Computed values

Within DFT-HSE06, Sc2InAlN4 in P4mm is found to have a formation energy per atom of -1.22 eV per atom.

WRu3 in P6_3/mmc, #194 (using the TaRu3 cell parameters) was studied in r2SCAN+SOC, where its density of states within about 0.2 eV of the Fermi energy equals 1.061 states/eV per atom.